Q: What does PBEsol on rescaled r²SCAN geometries give for cleavage fracture on a (100) plane decorated with Y_Cu substitutional defects in Cu (copper) [Fm$\bar{3}$m] (Y coverage 3.92 atoms nm⁻² or 1 per 4 primitive 1×1 cells, no net cell charge, cleavage through a 1.79 Å interlayer gap) (remark: not checked against measurements)?
A: The W$_{sep}$(with Y) − W$_{sep}$(pure) per Y atom for rigid cleavage is -0.71 eV, the peak cohesive stress in unrelaxed cleavage, approximated by the stress at r2SCAN's peak-stress opening is 20.5 GPa and the relative change in peak traction compared with the pure crystal, estimated at the r2SCAN peak opening is -17.9 %.